Simulation summary

amorphous Hf0.64Mg0.36Ox
functional: r2SCAN+rVV10
remark: a learned potential made the glass
ρ: 7.686 g/cm3
modulus of elasticity in tension: 142 GPa
mean cationic coordination number ⟨CN⟩: 5.73
bond length averaged over all bonds: 2.074 angstrom
formation energy relative to the pure elements: -3.50 eV/atom

amorphous Ge–Sb–Se–S (12.5 at.% Ge, 25 at.% Sb, 34.4 at.% Se and 28.1 at.% S)
functional: a learned potential
ρ: 4.206 g/cm3
atom density: 33.47 atoms/nm³
mean number of nearest neighbours per atom: 2.553

amorphous Sn0.55In0.19Si0.18Al0.08Ox
functional: r2SCAN+rVV10
remark: a learned potential made the glass
ρ: 5.737 g/cm3
modulus of elasticity in tension: 105 GPa
mean cationic coordination number ⟨CN⟩: 5.44
bond length averaged over all bonds: 2.012 angstrom
formation energy relative to the pure elements: -2.06 eV/atom

amorphous Sb–Te–Se (11 at.% Sb, 49 at.% Te and 40 at.% Se)
functional: r2SCAN+rVV10
remark: a learned potential made the glass
ρ: 5.388 g/cm3
modulus of elasticity in tension: 19.0 GPa
mean number of nearest neighbours: 2.32
bond length averaged over all bonds: 2.687 angstrom
formation energy relative to the pure elements: 0.0382 eV/atom

amorphous SiBOx (Si:B = 83:17)
functional: r2SCAN+rVV10
remark: a learned potential made the glass
ρ: 2.191 g/cm3
modulus of elasticity in tension: 54.6 GPa
mean cationic coordination number ⟨CN⟩: 3.82
bond length averaged over all bonds: 1.585 angstrom
formation energy relative to the pure elements: -2.90 eV/atom

amorphous Si68Al26Ca6 oxynitride with 45% N
functional: r2SCAN+rVV10
remark: a learned potential made the glass
ρ: 2.866 g/cm3
modulus of elasticity in tension: 155 GPa
mean cationic coordination number ⟨CN⟩: 4.11
bond length averaged over all bonds: 1.785 angstrom
formation energy relative to the pure elements: -2.14 eV/atom

amorphous Fe–Co–B–P (42 at.% Fe, 14 at.% Co, 31 at.% B and 13 at.% P)
functional: r²SCAN
remark: a learned potential made the glass
ρ: 6.743 g/cm3
mean number of nearest neighbours: 11.0
bond length averaged over all bonds: 2.347 angstrom
formation energy relative to the pure elements: -0.0667 eV/atom

amorphous silicon tantalum oxynitride (Si0.55Ta0.45O1.136N0.726)
functional: a learned potential
ρ: 5.153 g/cm3
atom density: 70.91 atoms/nm³
mean cationic coordination number: 4.513

amorphous hafnium zirconium aluminum oxynitride (Hf0.75Zr0.19Al0.06O1.133N0.558)
functional: r2SCAN+rVV10
remark: a learned potential made the glass
ρ: 8.863 g/cm3
modulus of elasticity in tension: 171 GPa
mean cationic coordination number ⟨CN⟩: 6.08
bond length averaged over all bonds: 2.126 angstrom
formation energy relative to the pure elements: -2.99 eV/atom

amorphous indium tin oxide (In0.67Sn0.33O1.665)
functional: r2SCAN+rVV10
remark: a learned potential made the glass
ρ: 6.778 g/cm3
modulus of elasticity in tension: 116 GPa
mean cationic coordination number ⟨CN⟩: 5.76
bond length averaged over all bonds: 2.130 angstrom
formation energy relative to the pure elements: -1.78 eV/atom

amorphous Al0.44Hf0.24La0.21Y0.11Ox
functional: r2SCAN+rVV10
remark: a learned potential made the glass
ρ: 5.834 g/cm3
modulus of elasticity in tension: 119 GPa
mean cationic coordination number ⟨CN⟩: 5.69
bond length averaged over all bonds: 2.131 angstrom
formation energy relative to the pure elements: -3.55 eV/atom

amorphous Al0.69Ge0.2Zr0.11Ox
functional: r2SCAN+rVV10
remark: a learned potential made the glass
ρ: 3.843 g/cm3
modulus of elasticity in tension: 130 GPa
mean cationic coordination number ⟨CN⟩: 4.83
bond length averaged over all bonds: 1.859 angstrom
formation energy relative to the pure elements: -2.94 eV/atom

amorphous In0.53Zn0.37W0.1Ox
functional: r2SCAN+rVV10
remark: a learned potential made the glass
ρ: 6.620 g/cm3
modulus of elasticity in tension: 103 GPa
mean cationic coordination number ⟨CN⟩: 5.11
bond length averaged over all bonds: 2.078 angstrom
formation energy relative to the pure elements: -1.79 eV/atom

amorphous Hf0.74La0.14Ti0.12Ox
functional: r2SCAN+rVV10
remark: a learned potential made the glass
ρ: 8.394 g/cm3
modulus of elasticity in tension: 130 GPa
mean cationic coordination number ⟨CN⟩: 6.41
bond length averaged over all bonds: 2.150 angstrom
formation energy relative to the pure elements: -3.70 eV/atom

amorphous Zr0.5La0.38Si0.12Ox
functional: r2SCAN+rVV10
remark: a learned potential made the glass
ρ: 5.491 g/cm3
modulus of elasticity in tension: 110 GPa
mean cationic coordination number ⟨CN⟩: 6.40
bond length averaged over all bonds: 2.260 angstrom
formation energy relative to the pure elements: -3.64 eV/atom

amorphous La0.54Y0.36Sr0.1Ox
functional: r2SCAN+rVV10
remark: a learned potential made the glass
ρ: 5.612 g/cm3
modulus of elasticity in tension: 81.1 GPa
mean cationic coordination number ⟨CN⟩: 6.08
bond length averaged over all bonds: 2.398 angstrom
formation energy relative to the pure elements: -3.63 eV/atom

amorphous In67Sn21Zn12 oxide
functional: r2SCAN+rVV10
remark: a learned potential made the glass
ρ: 6.747 g/cm3
modulus of elasticity in tension: 116 GPa
mean cationic coordination number ⟨CN⟩: 5.58
bond length averaged over all bonds: 2.129 angstrom
formation energy relative to the pure elements: -1.75 eV/atom

amorphous silicon oxynitride (SiO1.381N0.413)
functional: r2SCAN+rVV10
remark: a learned potential made the glass
ρ: 2.485 g/cm3
modulus of elasticity in tension: 107 GPa
mean cationic coordination number ⟨CN⟩: 3.98
bond length averaged over all bonds: 1.657 angstrom
formation energy relative to the pure elements: -2.43 eV/atom

amorphous Al0.52Lu0.4Zr0.08Ox
functional: r2SCAN+rVV10
remark: a learned potential made the glass
ρ: 6.105 g/cm3
modulus of elasticity in tension: 135 GPa
mean cationic coordination number ⟨CN⟩: 5.30
bond length averaged over all bonds: 2.040 angstrom
formation energy relative to the pure elements: -3.48 eV/atom

amorphous La47Zr30Hf15Si8 oxide
functional: r2SCAN+rVV10
remark: a learned potential made the glass
ρ: 6.335 g/cm3
modulus of elasticity in tension: 109 GPa
mean cationic coordination number ⟨CN⟩: 6.55
bond length averaged over all bonds: 2.300 angstrom
formation energy relative to the pure elements: -3.70 eV/atom

Fe–Ni–Ta–Nb glass (55 at.% Fe, 19 at.% Ni, 16 at.% Ta and 10 at.% Nb)
functional: r²SCAN
remark: a learned potential made the glass
ρ: 10.08 g/cm3
mean number of nearest neighbours: 12.6
bond length averaged over all bonds: 2.668 angstrom
formation energy relative to the pure elements: 0.0744 eV/atom

amorphous yttrium lanthanum oxide (La/(Y+La) = 0.14)
functional: r2SCAN+rVV10
remark: a learned potential made the glass
ρ: 5.271 g/cm3
modulus of elasticity in tension: 109 GPa
mean cationic coordination number ⟨CN⟩: 6.00
bond length averaged over all bonds: 2.302 angstrom
formation energy relative to the pure elements: -3.78 eV/atom

amorphous silicon yttrium oxynitride (Si0.63Y0.37O0.815N0.667)
functional: r2SCAN+rVV10
remark: a learned potential made the glass
ρ: 3.858 g/cm3
modulus of elasticity in tension: 133 GPa
mean cationic coordination number ⟨CN⟩: 4.85
bond length averaged over all bonds: 2.016 angstrom
formation energy relative to the pure elements: -2.42 eV/atom

amorphous Ta60W29Ti11 oxide
functional: r2SCAN+rVV10
remark: a learned potential made the glass
ρ: 6.452 g/cm3
modulus of elasticity in tension: 69.9 GPa
mean cationic coordination number ⟨CN⟩: 5.41
bond length averaged over all bonds: 1.919 angstrom
formation energy relative to the pure elements: -2.78 eV/atom

amorphous zirconium oxynitride (ZrO0.898N0.735)
functional: r2SCAN+rVV10
remark: a learned potential made the glass
ρ: 5.644 g/cm3
modulus of elasticity in tension: 155 GPa
mean cationic coordination number ⟨CN⟩: 6.05
bond length averaged over all bonds: 2.164 angstrom
formation energy relative to the pure elements: -2.71 eV/atom

amorphous Si0.75Al0.2Li0.05Ox
functional: r2SCAN+rVV10
remark: a learned potential made the glass
ρ: 2.425 g/cm3
modulus of elasticity in tension: 74.1 GPa
mean cationic coordination number ⟨CN⟩: 4.00
bond length averaged over all bonds: 1.669 angstrom
formation energy relative to the pure elements: -2.97 eV/atom

Co–Zr–B glass (76 at.% Co, 11 at.% Zr and 13 at.% B)
functional: r²SCAN
remark: a learned potential made the glass
ρ: 8.236 g/cm3
mean number of nearest neighbours: 12.2
bond length averaged over all bonds: 2.517 angstrom
formation energy relative to the pure elements: -0.0278 eV/atom

amorphous In0.52Sn0.3Zn0.11Si0.07Ox
functional: r2SCAN+rVV10
remark: a learned potential made the glass
ρ: 6.399 g/cm3
modulus of elasticity in tension: 106 GPa
mean cationic coordination number ⟨CN⟩: 5.48
bond length averaged over all bonds: 2.090 angstrom
formation energy relative to the pure elements: -1.85 eV/atom

amorphous indium zinc oxide (In0.52Zn0.48O1.26)
functional: r2SCAN+rVV10
remark: a learned potential made the glass
ρ: 6.387 g/cm3
modulus of elasticity in tension: 101 GPa
mean cationic coordination number ⟨CN⟩: 4.95
bond length averaged over all bonds: 2.091 angstrom
formation energy relative to the pure elements: -1.67 eV/atom

Mo–Cu–Al glass (42 at.% Mo, 36 at.% Cu and 22 at.% Al)
functional: r²SCAN
remark: a learned potential made the glass
ρ: 8.050 g/cm3
mean number of nearest neighbours: 12.4
bond length averaged over all bonds: 2.724 angstrom
formation energy relative to the pure elements: 0.0940 eV/atom

amorphous In–Ge–As–Se (5 at.% In, 9 at.% Ge, 5 at.% As and 81 at.% Se)
functional: r2SCAN+rVV10
remark: a learned potential made the glass
ρ: 4.400 g/cm3
modulus of elasticity in tension: 15.3 GPa
mean number of nearest neighbours: 2.42
bond length averaged over all bonds: 2.433 angstrom
formation energy relative to the pure elements: -0.0786 eV/atom

Mo–Ta glass (59 at.% Mo and 41 at.% Ta)
functional: r²SCAN
remark: a learned potential made the glass
ρ: 12.70 g/cm3
mean number of nearest neighbours: 12.8
bond length averaged over all bonds: 2.936 angstrom
formation energy relative to the pure elements: 0.224 eV/atom